Calculated properties

Task: estimate the r²SCAN result for RaSnCl5F in Cm.
Answer: CBM effective mass 0.53 m0

Task: estimate the DFT-LDA result for KMg4SbBi2 in P4/mmm.
Answer: CBM effective mass 0.35 m0